According to LDA+SOC, hexagonal Zr<sub>3</sub>Hf<sub>5</sub>Ti [P-62m, no. 189] has an electronic DOS in a window of about ±0.4 eV centered on the Fermi energy of 1.082 states/eV per atom. At the HISS level, hexagonal Al<sub>3</sub>NiSc<sub>3</sub>Si<sub>2</sub>(10-10) [P-62m, no. 189] (22.7 Å slab) shows an electronic DOS in a window of about ±0.2 eV centered on the Fermi energy of 0.286 states/eV per atom. At the DFT-HSE06 level, Hg substituting for Al (site 1 of 3) in MgLa2Zn3Al4 [C222] (1 in 12) shows a substitution energy E<sub>sub</sub> of 0.21 eV. At the DFT-r2SCAN level, Pt at the Pd position (4-fold site) in orthorhombic Al<sub>4</sub>AgPd<sub>3</sub>Y<sub>2</sub> [C222, no. 21] (substituted fraction x = 1/9) shows a substitution energy E<sub>sub</sub> of -0.62 eV. According to PBEsol+DMFT, a (010) film of VRh5 (about 11 Å thick) has a highest long-lived on-site d-electron moment in the paramagnetic (PM) phase of 0.113 Bohr magnetons, a max. instantaneous d moment of 1.814 Bohr magnetons and a mass enhancement factor of 1.206. At the N12 level, a 2D slab of AlGeTe<sub>3</sub> shows an electronic DOS in a window of about ±0.4 eV centered on the Fermi energy of 0.435 states/eV per atom. At the PET-OMat-S (machine-learned potential) level, Pt substituting for Ni in SrNi2Zn3 [P6/mmm] (1 in 12) shows a substitution energy E<sub>sub</sub> of -1.10 eV. At the r2SCAN+D3(BJ) level, the (100) surface of Mg3ZnO4 [Imm2] (3.5 Å film) shows a calculated bandgap of 2.81 eV. According to DFT-PBEsol, the (110) surface of Fe5Pt2PdNi2 [Pmmm] (8.5 Å film) has a vacuum work function of 5.09 eV. According to HSE06+D3(BJ), a 2D slab of monoclinic MoNbS<sub>2</sub>Se<sub>2</sub> [C2/m, no. 12] (2 ML) has an electronic DOS in a window of about ±0.2 eV centered on the Fermi energy of 0.319 states/eV per atom. According to PBEsol+D3(BJ), the (110) surface of CdAs2 [Pna21] (9.9 Å film) has an ionization potential (IP) of 4.64 eV. At the HSE06+D3(BJ) level, AuN2Te [P-1] shows an average volume per atom of 25.1 Å³ per atom. According to r2SCAN+rVV10, PtNi2Te3Se3 [R3] has an a-axis lattice constant of 6.543 Å, a c of 15.30 Å, a crystal density of 8.186 g cm⁻³, a ⟨d<sub>NN</sub>⟩ of 2.491 Å and a Se–neighbour distance averaged over the 3 closest atoms of 2.488 Å. At the DFT-HSE06 level, monoclinic Sn<sub>2</sub>Au<sub>3</sub>Sb(110) [C2/c, no. 15] (13.1 Å slab) (remark: doubtful: it includes the strain energy of another functional's geometry) shows a surface energy σ of 0.67 J m-2. At the GW (G₀W₀@r2SCAN) level, rhombohedral ScY<sub>3</sub>O<sub>6</sub> [R-3, no. 148] shows a calculated widest gap in the density of states around E<sub>F</sub> of 6.244 eV and a calculated energy of the lowest unoccupied state relative to the highest occupied state of 6.244 eV. In experiments on NbTe2 (C2/m), the band gap is 0 eV (a metal, no gap). At the HSE06+D3(BJ) level, hexagonal NbTe<sub>2</sub> [P-6m2, no. 187] shows a calculated bandgap of 0.00 eV. According to DFT-PBEsol, ZrCo2P2 [P-3m1] has an elastic tensor component C<sub>33</sub> of 297.4 GPa, an elastic tensor component C<sub>44</sub> of 104.6 GPa, a Hill-averaged Poisson ratio of 0.304, a polycrystalline longitudinal sound velocity of 6.835 km/s, an aggregate shear-wave velocity V<sub>S</sub> of 3.625 km/s and an elastic-constant Debye temperature T<sub>D</sub> of 504.4 K. Measurements on undoped CuYO2 (phase not stated) find an optical gap of 3.5 eV. According to MVS, Hf at the Y position in delafossite CuYO<sub>2</sub> [R-3m, no. 166] (substituted fraction x = 1/7) has a calculated widest gap in the density of states around E<sub>F</sub> of 2.882 eV and a calculated energy of the lowest unoccupied state relative to the highest occupied state of 0.000 eV. At the DFT-PBEsol level, tetragonal GaZnNb(100) [P4/nmm, no. 129] (7.3 Å slab) shows an electronic DOS in a window of about ±0.2 eV centered on the Fermi energy of 0.650 states/eV per atom. According to DFT-r2SCAN, Y substituting for Ba (13-fold site) in Ba2LaRh [P4/nmm] (1 in 16) (remark: doubtful) has a total spin magnetic moment of the cell of 0.096 Bohr magnetons and a maximum site-projected spin moment of 0.088 Bohr magnetons. At the WC level, a neutral missing Mg atom (site 5 of 5) in tetragonal InAgMg<sub>14</sub> [P4/mmm, no. 123] (supercell of 32 atoms) shows an electronic DOS in a window of about ±0.4 eV centered on the Fermi energy of 0.433 states/eV per atom. At the DFT-r2SCAN level, the (11-20) surface of In4N3As [P3m1] (9.2 Å film) shows a surface energy σ of 0.70 J m-2. According to DFT-HSE06, I substituting for Se (site 1 of 2) in Hg2Zn2SeTe3 [Pm] (1 in 4) (remark: doubtful) has a calculated widest gap in the density of states around E<sub>F</sub> of 0.406 eV. According to DFT-r2SCAN, P at the O position (site 1 of 2) in Rh<sub>2</sub>O<sub>3</sub>(II) (substituted fraction x = 1/24) has an a-axis lattice constant of 7.290 Å, a cell length b of 5.243 Å, a c of 5.444 Å, a doped-site bond distance d<sub>avg</sub>, averaged over the 4 nearest neighbours of 2.132 Å and a volume change per atom of 2.531 %.